First-principles data

a-InGaZnO4 obtained at a quenching rate of 270 K ps⁻¹, In atom (bonded to 5 O; 3.94 Å from the defect) at interstitial H (charge +1; as a hydroxyl; nearest metals Ga at 2.4 Å, Ga at 2.6 Å, In at 2.7 Å, In at 2.8 Å and Ga at 2.9 Å) by LAK on r2SCAN geometries (remark: such values missed their lab check, which had only other elements; a learned potential made the glass) -> ¹¹⁵In NQCC (C_Q) 359 MHz